Crystal  Space group  Case  Functional  Remark  Total magnetic moment per cell [μ_B]  max. atomic spin moment ms [μ_B]
monoclinic Ga4In4Se7Te  Pm  lead incorporated on the indium sublattice (site 1 of 4), substitution level 1/8  r2SCAN+rVV10  doubtful  0.185  0.033
rhombohedral Cd4Mg2Se7Zn  R3m  neutral vacancy on the magnesium sublattice (site 2 of 2), 42-atom host supercell  r2SCAN  doubtful: the moment doesn't fit the electron count, so bands are partly filled on this k-mesh  1.757  0.288